Calculated properties

Formula  Space group  Case  Theory  Remark  Result
Cu2GaBSe4  I-4, #82  -  r2SCAN  -  r2SCAN high-frequency relative permittivity 8.97
SmScO3(121) surface  Pnma, #62  -  r2SCAN  4f levels left out  valence band maximum below the vacuum level 6.36 eV
BaPd2As2  P4/mmm  -  r2SCAN  -  formation energy -0.85 eV atom⁻¹
YBiFe6(BO3)8  P2  -  r2SCAN+U  -  atomic volume 10.1 Å³/atom
L12 ScPt3(111) surface  -  -  RPBE  -  DFT-RPBE OH adsorption energy -0.33 eV
Fe2BeSi  Fm-3m  no spin  r2SCAN  -  atomic volume 9.5 Å³/atom
Ta36Al12BC11  P2/m, #10  without spin polarization  r2SCAN  -  atomic volume 14.8 Å³/atom
Ga15BN16  Im-3m, #229  -  r2SCANh  -  calculated electronic band gap Eg with SOC included 1.32 eV; ρ_calc 7.34 g/cm^3; energy relative to the most stable decomposition products 629 meV/atom
KSbSe2  P-1  -  r2SCAN  -  r2SCAN high-frequency relative permittivity 6.62
BaLa2In2O7  P42/mnm  -  r2SCAN  -  calculated band gap 3.27 eV
B2 FeCo(110) surface  -  slab: large  the study of adsorption in BEEF-vdW (on RPBE's structures)  -  Bayesian error estimate σ for the adsorption energy of oxygen (BEEF-vdW) 0.22 eV
Tl9SmTe6  I4/m, #87  -  HSE06  4f levels left out  calculated minimum direct band gap 1.08 eV